With r2SCAN, we obtain for hexagonal HoPtIn (space group P-62m) a bare Drude plasma energy of 3.98 eV, a minimum unscreened ħω_p over polarizations of 3.19 eV, an energy of the lowest plasmon mode of 14.25 eV, an opaque-surface solar absorptance α$_{sol}$ of 46 %, a VLT (10 nm film) of 25 % and a width of the photon-energy range with hyperbolic dispersion of 0.00 eV. Calculations on orthorhombic Y$_5$ON$_4$ (space group Immm) with r2SCAN yield a bare Drude plasma energy of 3.98 eV, a minimum unscreened ħω_p over polarizations of 3.52 eV, an energy of the lowest plasmon mode of 1.70 eV, an interband threshold energy E$_{ib}$ of 2.69 eV, an optical transparency window width ΔE above the plasmon of 0.99 eV and an opaque-surface solar absorptance α$_{sol}$ of 55 %.